r2SCAN+rVV10 gives tetragonal AsSbSc₂ (P4/mmm) (remark: doubtful: it includes the strain energy of another functional's geometry) an energy of mixing ΔE_mix (reference states: ScSb and ScAs, both in space group Fm3̄m) of 67.63 meV atom⁻¹.